Relaxed structures from a DFT study of an O vacancy near the interface of HfO2/SiO2 on Si(001) (model 2)

They can include metastable forms and reference structures, such as a clean host or a free molecule. Learned potentials proposed many of the starting structures, and made any amorphous part.

A periodic cell (H8Hf66O259Si244, charge +1, net moment 1 μB), relaxed in HSE06:
577
Lattice="10.8885 10.8885 0 -10.8885 10.8885 0 -0.2638 -0.329 39.0348" pbc="T T T"
O -2.93 7.989 0.214
O 7.963 7.993 0.196
O 2.716 8.086 0.277
O -8.196 13.48 0.344
O 2.746 18.959 0.275
O 2.677 13.465 0.373
Si 1.636 6.907 0.621
Si -1.863 9.18 0.573
Si 9.029 9.184 0.561
Si 1.654 17.789 0.613
Si -1.907 3.447 0.742
Si -4.044 6.893 0.701
Si 6.849 6.89 0.672
Si 3.835 9.194 0.748
Si -9.286 12.332 0.738
Si -3.515 12.523 0.656
Si 7.365 12.524 0.65
Si -1.902 14.332 0.745
Si -7.038 9.19 0.75
Si 1.589 12.314 0.755
Si -7.106 14.614 0.767
Si 3.752 14.603 0.825
Si -0.108 18.92 1.746
Si -0.117 8.031 1.764
Si -2.856 5.245 1.926
Si -5.411 13.416 1.858
Si 5.474 13.41 1.87
Si -2.854 16.138 1.913
Si -0.1 2.539 1.963
Si 2.64 5.315 2.049
Si -8.207 10.735 2.042
Si 8.099 10.764 2.045
Si -0.107 13.421 1.975
Si -5.519 8.039 2.1
Si 5.37 8.036 2.075
Si 2.677 10.728 2.059
Si -2.791 10.762 2.053
Si 2.62 16.205 2.083
Si -1.422 6.637 3.213
Si -1.418 17.53 3.201
Si 1.228 3.949 3.333
Si 1.219 9.345 3.275
Si -6.782 12.095 3.309
Si 4.103 12.09 3.319
Si -4.186 14.813 3.321
Si 6.7 14.809 3.33
Si 1.223 20.239 3.261
Si 4.03 6.631 3.398
Si -4.184 9.438 3.408
Si 6.703 9.435 3.393
Si -1.362 12.036 3.397
Si 9.531 12.039 3.386
Si 1.212 14.833 3.353
Si 4.025 17.52 3.414
Si -2.771 8.001 4.637
Si -8.214 13.463 4.63
Si 2.672 13.462 4.638
Si -2.771 18.891 4.626
Si -0.112 5.312 4.676
Si 2.609 8.009 4.661
Si -0.044 10.677 4.738
Si -2.787 13.445 4.661
Si 8.105 13.442 4.659
Si -5.519 16.142 4.726
Si 5.368 16.14 4.735
Si -0.125 16.204 4.683
Si 2.604 18.905 4.663
Si -0.042 21.567 4.729
Si -5.535 10.759 4.766
Si 5.356 10.751 4.765
Si -1.45 3.926 6.032
Si -4.137 6.642 6.02
Si 1.271 6.647 6.032
Si -6.924 9.365 6.048
Si 3.966 9.36 6.048
Si -9.554 12.081 6.013
Si 1.333 12.08 6.02
Si -1.458 14.817 6.037
Si -4.136 17.532 6.014
Si 1.267 17.538 6.031
Si -1.436 9.336 6.061
Si -4.141 12.114 6.063
Si 6.75 12.11 6.06
Si -6.894 14.8 6.064
Si 3.993 14.799 6.07
Si -1.436 20.226 6.052
Si -0.055 2.552 7.356
Si -2.803 5.284 7.399
Si 2.629 5.29 7.398
Si -5.533 7.989 7.372
Si -0.073 7.984 7.417
Si 5.358 7.987 7.371
Si -8.25 10.728 7.42
Si -2.802 10.721 7.401
Si 2.641 10.725 7.421
Si 8.089 10.72 7.398
Si -0.057 13.442 7.358
Si -5.505 13.46 7.421
Si 5.386 13.456 7.419
Si -2.808 16.175 7.401
Si 2.627 16.181 7.398
Si -0.076 18.876 7.414
Si 1.278 3.916 8.741
Si -4.171 9.34 8.736
Si 6.719 9.34 8.735
Si -6.865 12.078 8.747
Si -1.424 12.093 8.732
Si 4.025 12.077 8.747
Si 9.465 12.092 8.73
Si 1.277 14.807 8.742
Si -1.443 6.627 8.76
Si 3.998 6.645 8.762
Si 1.275 9.356 8.773
Si -4.152 14.831 8.784
Si 6.739 14.828 8.782
Si -1.444 17.518 8.759
Si 3.996 17.534 8.763
Si 1.273 20.245 8.771
Si -0.1 5.256 10.108
Si -2.811 7.985 10.109
Si 2.645 8.01 10.145
Si -5.522 10.7 10.089
Si -0.125 10.694 10.103
Si 5.369 10.7 10.089
Si -8.223 13.452 10.078
Si -2.744 13.478 10.117
Si 2.666 13.454 10.076
Si 8.145 13.475 10.118
Si -0.1 16.147 10.108
Si -5.533 16.18 10.134
Si 5.357 16.178 10.131
Si -2.809 18.875 10.109
Si 2.642 18.898 10.144
Si -0.127 21.582 10.103
Si 1.235 6.624 11.449
Si -9.62 12.077 11.359
Si -4.121 12.064 11.376
Si 1.27 12.079 11.358
Si 6.768 12.063 11.381
Si -4.157 6.639 11.491
Si -1.487 9.34 11.5
Si -6.865 9.375 11.502
Si 4.026 9.378 11.502
Si -6.871 14.789 11.477
Si 4.018 14.789 11.478
Si -4.156 17.531 11.49
Si 1.234 17.514 11.453
Si -1.488 20.231 11.503
Si -1.41 3.941 11.556
Si -1.41 14.832 11.556
Si 0.026 2.515 12.808
Si 2.605 5.271 12.781
Si -0.144 7.943 12.848
Si -2.853 10.745 12.829
Si 8.035 10.743 12.837
Si -8.303 10.773 12.754
Si 2.588 10.776 12.755
Si -5.439 13.384 12.751
Si 0.026 13.405 12.807
Si 5.448 13.385 12.755
Si 2.605 16.16 12.784
Si -2.839 5.295 12.917
Si -5.468 8.029 12.865
Si 5.428 8.037 12.864
Si -2.839 16.186 12.915
Si -0.145 18.834 12.851
Si -1.393 1.179 14.109
Si 4.011 6.623 14.077
Si 1.261 9.36 14.08
Si -6.914 12.137 14.073
Si -1.394 12.068 14.105
Si 3.973 12.139 14.081
Si 4.005 17.508 14.092
Si 1.261 20.248 14.085
Si 1.381 3.846 14.225
Si -4.154 14.7 14.225
Si 1.381 14.734 14.226
Si 6.733 14.699 14.229
Si -1.54 6.687 14.344
Si -4.222 9.477 14.303
Si 6.667 9.481 14.318
Si -1.545 17.58 14.344
Si 2.814 8.168 15.345
Si -5.924 15.782 15.3
Si 4.962 15.776 15.309
Si -0.35 4.925 15.37
Si -8.082 8.169 15.361
Si -0.237 10.534 15.426
Si -7.489 13.999 15.408
Si 3.392 13.996 15.421
Si -0.353 15.819 15.363
Si -0.236 21.424 15.432
Si -2.507 2.656 15.535
Si -6.009 10.535 15.52
Si 4.875 10.54 15.532
Si -2.506 13.547 15.532
Si -2.604 8.46 15.677
Si 8.286 8.461 15.694
O -1.462 3.854 15.899
O -7.015 9.294 15.888
O 3.872 9.294 15.887
O -1.461 14.745 15.895
O -1.358 9.468 16.002
O -1.353 20.356 16.01
O 2.102 7.454 16.622
H -10.474 11.171 16.611
H 0.413 11.168 16.607
O 2.087 18.367 16.65
H 5.269 5.246 16.716
O 0.423 5.35 16.719
H 5.27 16.128 16.725
O 0.415 16.257 16.709
O -2.837 12.782 16.936
O 8.049 12.777 16.939
O -5.818 11.276 16.971
O 5.046 11.278 16.988
O -7.082 13.59 16.978
O 3.78 13.584 16.995
O -3.32 8.318 17.169
O 7.582 8.316 17.192
Si 1.185 6.488 17.503
Si 1.176 17.378 17.517
Si -6.235 12.557 17.884
Si 4.639 12.56 17.904
O 0.029 7.398 18.172
O 0.02 18.262 18.219
Si -3.277 12.337 18.429
Si 7.6 12.337 18.431
O 2.112 5.645 18.538
O -3.292 10.698 18.507
O 7.577 10.699 18.518
O 2.105 16.513 18.532
Si -3.319 9.089 18.597
Si 7.575 9.09 18.619
O -4.804 12.929 18.595
O 6.078 12.94 18.593
O -6.962 7.359 19.08
O 3.897 7.422 19.092
O -7.303 12.345 19.117
O 3.596 12.367 19.162
O -2.038 8.539 19.45
O -6.796 9.907 19.373
O 4.142 9.947 19.422
O -4.582 8.547 19.495
O 6.318 8.538 19.52
O -2.241 12.907 19.545
O -2.022 19.463 19.475
O -2.256 2.017 19.551
Si -0.545 7.891 19.578
Si -0.549 18.787 19.615
Si 3.06 6.18 19.71
Si 3.059 17.031 19.706
Si -6.155 8.516 19.858
Si 4.746 8.535 19.891
Si -7.275 11.186 20.206
O 4.158 5.151 20.256
O 0.545 8.776 20.306
Si 3.629 11.209 20.255
O 4.122 15.977 20.273
O 0.556 19.664 20.33
O -0.91 6.569 20.508
O -0.415 3.744 20.608
O -0.418 14.67 20.581
O -0.923 17.485 20.575
O -4.169 5.784 20.718
Si -1.25 2.346 20.806
Si -1.246 13.268 20.803
O -4.126 16.683 20.781
O 2.015 6.567 20.917
O 2.015 17.445 20.908
O -0.18 1.088 20.978
O -8.673 10.756 20.953
O 2.217 10.761 20.97
O -0.165 12.024 21.006
Si -5.49 15.988 21.286
Si 5.39 15.958 21.273
O -6.666 8.356 21.411
O 4.239 8.358 21.443
O -6.309 11.535 21.438
O 4.576 11.546 21.506
Hf -2.664 6.723 21.572
Hf 1.94 8.496 21.717
O -5.325 14.438 21.669
O 5.589 14.42 21.688
Hf -2.645 17.607 21.678
Hf 1.972 19.379 21.717
Hf 0.197 5.236 21.816
O -3.903 10.472 21.763
Hf 0.234 16.119 21.817
O 6.969 10.46 21.879
Si -9.891 11.407 21.913
Si 1 11.415 21.934
O -2.102 2.374 22.197
O -2.116 13.321 22.18
O -1.83 8.65 22.253
O -1.821 19.563 22.359
Si -5.232 11.09 22.509
O -4.108 7.92 22.595
Si 5.626 11.079 22.6
O -1.765 5.466 22.697
O 6.785 7.909 22.67
Si -3.251 9.319 22.701
O -10.193 10.001 22.722
O 0.658 9.999 22.703
O -5.826 5.713 22.794
O 5.05 5.723 22.805
Si 7.633 9.308 22.806
O -1.72 16.326 22.772
O 1.605 1.597 22.904
O 1.638 12.455 22.949
O 0.544 7.33 22.968
O 0.583 18.22 22.984
O -0.07 3.785 23.147
O 2.007 5.007 23.138
O -0.021 14.617 23.091
O 2.028 15.89 23.139
O -7.974 8.157 23.527
O 2.88 8.159 23.526
O -4.872 12.362 23.46
O 5.997 12.35 23.549
Hf -5.976 7.702 23.623
Hf 4.878 7.708 23.643
O -5.552 9.952 23.649
Hf -5.51 14.425 23.601
Hf 5.388 14.444 23.62
O 5.268 9.948 23.735
Hf -1.818 3.262 23.935
Hf -1.796 14.223 23.909
Hf -0.558 8.811 23.993
Hf -0.455 19.696 24.043
Hf 1.576 3.179 24.124
Hf 1.597 14.067 24.133
O -2.886 9.943 24.152
O -3.71 3.944 24.303
O 7.909 9.896 24.292
O -7.235 13.715 24.314
O 3.671 13.727 24.342
O -3.715 14.875 24.266
Hf 1.945 6.536 24.469
Hf 1.972 17.422 24.48
O -1.97 7.66 24.953
O -1.905 18.557 24.982
O -0.172 2.37 25.209
O 3.815 6.542 25.18
Hf -4.253 11.275 25.228
O -0.138 13.292 25.225
O 3.823 17.422 25.196
O -4.758 7.519 25.276
O 6.119 7.547 25.324
Hf 6.613 11.289 25.325
O 8.222 12.693 25.294
O -2.648 12.75 25.253
O 0.654 5.217 25.406
O -0.059 10.209 25.407
O 0.642 16.11 25.376
O 0.003 21.095 25.462
O 0.594 7.793 25.587
O 0.682 18.693 25.628
O -1.806 4.443 25.902
O -5.684 15.264 25.875
O 5.228 15.281 25.888
O -1.797 15.362 25.91
O 2.006 3.28 26.139
Hf -0.948 6.307 26.12
O -5.091 12.851 26.128
O 5.788 12.864 26.22
O 2.032 14.258 26.153
Hf -0.894 17.208 26.156
Hf -1.11 0.812 26.325
Hf -1.123 11.731 26.29
Hf -3.722 3.59 26.443
Hf -3.355 8.572 26.384
Hf 7.597 8.56 26.387
O -5.221 10.037 26.433
Hf -6.99 13.628 26.41
Hf 3.911 13.708 26.434
Hf -3.729 14.478 26.374
O 5.673 10.068 26.61
O -2.728 10.52 26.564
O 8.163 10.502 26.677
Hf -5.701 6.312 26.779
Hf 5.206 6.289 26.753
Hf 0.2 3.69 27.026
O 2.925 8.89 27.035
Hf 0.218 14.576 27.04
Hf 1.011 9.334 27.099
Hf -9.724 9.402 27.202
O -7.822 8.803 27.251
O -7.564 11.859 27.269
O 3.249 11.946 27.267
O -1.85 7.634 27.449
O -4.015 16.113 27.509
O -1.827 18.521 27.493
O -4.02 5.237 27.55
O -1.175 2.32 27.692
O -1.147 13.202 27.705
O -4.554 7.776 27.815
O 0.053 0.063 27.909
O -0.261 5.507 27.873
O 6.439 7.779 27.883
O 0.008 10.91 27.87
O -0.204 16.401 27.9
Hf 4.192 10.189 27.974
Hf -6.414 10.134 28.123
O 3.819 6.252 28.192
O -3.664 13.661 28.278
O -7.053 14.382 28.314
O 3.848 17.125 28.277
O 7.212 13.688 28.356
O 3.886 14.443 28.355
O 1.096 2.726 28.55
O 0.754 7.917 28.48
O 1.138 13.587 28.543
O 0.743 18.867 28.516
O -4.422 10.127 29.062
O -8.591 10.039 29.234
O 2.284 9.987 29.193
Hf -8.014 12.756 29.182
Hf 2.937 12.848 29.222
Hf -0.977 7.094 29.301
Hf -8.168 7.742 29.304
Hf 2.699 7.724 29.259
O 4.649 11.672 29.333
Hf -0.974 17.96 29.336
O 4.483 8.667 29.42
O -6.285 11.728 29.426
Hf -0.385 1.4 29.469
Hf -0.351 12.239 29.454
Hf -3.722 15.336 29.5
Hf -3.716 4.489 29.556
O -6.415 8.629 29.628
Hf -4.282 12.143 29.568
O -2.261 11.667 29.678
O 8.601 11.755 29.699
Hf 6.585 12.183 29.712
O -2.016 5.444 29.794
Hf -4.462 8.155 29.846
O -2.025 16.296 29.763
O 5.887 5.957 29.912
Hf 6.374 8.046 29.857
O 6.723 10.056 29.914
Hf 4.108 4.762 29.971
O -4.943 6.045 29.998
O -2.334 8.428 30.07
Hf 4.154 15.72 30.05
O -5.243 14.066 30.242
O 5.643 14.08 30.313
O -2.417 19.134 30.298
O 2.701 6.04 30.471
O -9.405 12.137 30.513
O 1.548 12.132 30.499
O 2.736 16.957 30.557
O 2.905 3.26 30.812
O -0.371 10.478 30.809
O 10.452 10.452 30.753
O 2.904 14.196 30.84
O -0.139 6.451 31.014
O -0.129 17.257 30.996
O -0.383 2.873 31.072
O 1.854 8.232 31.093
O -0.372 13.698 31.059
O 1.799 19.116 31.124
Hf -9.296 10.192 31.22
Hf 1.643 10.195 31.2
Hf 8.47 10.268 31.17
Hf -2.36 10.315 31.262
O -3.041 14.653 31.345
O -3.041 3.84 31.405
O -3.905 11.979 31.511
Hf -1.171 4.737 31.607
O 7.01 12.072 31.639
Hf -1.185 15.557 31.577
O -4.103 9.172 31.67
Hf 1.391 2.733 32.042
O 3.42 10.408 32.014
O -7.543 10.402 32.076
Hf 1.399 13.602 32.054
O -5.919 15.699 32.061
O 4.967 15.682 32.163
Hf 1.594 6.551 32.26
O 5.674 7.545 32.275
Hf -4.763 13.759 32.289
Hf 1.553 17.4 32.283
Hf 6.154 13.813 32.388
O 0.861 4.609 32.501
O 0.805 15.446 32.513
O -5.555 7.467 32.67
O 1.172 11.614 32.932
O -9.776 11.651 32.935
O -6.241 12.54 32.861
O 4.642 12.569 32.865
Si 4.899 6.159 32.974
Si -4.712 8.77 33.134
Si 6.371 8.831 33.078
Si -6.148 6.037 33.213
O 3.373 6.548 33.19
O 8.791 10.276 33.178
O -2.037 10.368 33.226
Si 4.218 11.069 33.232
O -1.855 5.393 33.315
Si -6.712 11.062 33.278
O -1.858 16.229 33.282
O 3.169 17.11 33.406
O 0.617 7.574 33.623
O 5.401 9.995 33.614
O 0.582 18.495 33.598
O -5.565 10.004 33.727
O -4.368 14.323 34.117
O 7.431 8.411 34.222
O -3.492 8.463 34.16
O 5.774 5.96 34.302
O 6.568 14.221 34.252
O 1.6 2.647 34.397
Si -9.218 11.84 34.447
Si 1.722 11.798 34.448
O 1.613 13.494 34.402
O -5.265 5.777 34.526
O 3.212 11.209 34.535
Si 8.586 9.544 34.609
Si -2.341 9.557 34.598
O -7.731 11.265 34.563
Si -1.631 5.17 34.886
Si -1.623 16.033 34.857
O -0.673 3.848 35.032
O -0.677 14.707 35.036
Si 0.043 7.663 35.114
Si -4.487 15.574 35.105
Si 0.057 18.539 35.105
O -0.964 8.928 35.191
O -0.933 19.821 35.22
Si -4.479 4.567 35.257
O -0.85 17.269 35.514
Si 0.825 3.6 35.554
O -0.853 6.396 35.555
Si 0.823 14.448 35.553
O -2.996 5.003 35.717
O -10.128 11.318 35.654
O 0.831 11.268 35.667
O -3.008 15.895 35.664
O 1.651 4.945 35.779
O -2.978 10.403 35.836
O 7.945 10.424 35.821
O 1.644 15.788 35.787
O 1.322 7.583 36.136
O 1.346 18.429 36.111
O -5.48 15.333 36.344
O 5.503 15.164 36.551
Si 1.91 6.211 36.789
Si 1.94 17.059 36.769
O 0.758 2.69 36.881
O 0.761 13.535 36.877
Si 0.249 1.154 37.023
O 3.518 6.249 37.004
Si 0.272 11.995 37.019
O 3.555 17.074 36.954
O -1.348 1.102 37.121
O -1.326 11.943 37.086
Si -2.519 10.866 37.313
Si 8.368 10.884 37.313
Si 4.681 5.241 37.534
Si 4.688 16.089 37.589
O -3.735 11.582 38.131
O 7.135 11.577 38.125
O 1.112 5.909 38.177
O -1.893 9.639 38.187
O 8.997 9.653 38.179
O 1.151 16.787 38.17
O 0.881 11.335 38.349
O -10.008 11.362 38.332
H -1.8 3.511 38.393
O 4.01 4.091 38.427
O -5.132 6.08 38.417
O 5.784 6.065 38.375
H -1.785 14.377 38.392
O 3.939 15.015 38.503
H -6.67 9.447 38.575
H 4.191 9.458 38.569
